{"compound": "low-density amorphous InGaZnO₄ (5.24 g/cm³)", "system": "O atom (bonded to 3 In and 1 Zn; 3.37 Å from the defect) at an O vacancy holding one H (charge -1; as H on metal; the missing O was bonded to 2 In and 1 Zn; nearest metals In at 1.6 Å, In at 1.8 Å, Zn at 2.2 Å, Zn at 2.6 Å and In at 3.4 Å)", "method": "r2SCAN", "remark": "not checked against measurements; a learned potential made the glass; metals trap two of the electrons, and in HSE06 such forms are almost never as stable as charge +1; without the cell's charged background, about 0.2 eV higher per unit of positive charge; with the core hole its sign may differ", "initial-state O 1s core-level binding energy shift relative to the O average in the defect-free film [eV]": -0.72, "initial-state O 1s core-level shift (CLS) from the same atom's binding energy in the pristine structure [eV]": -0.43}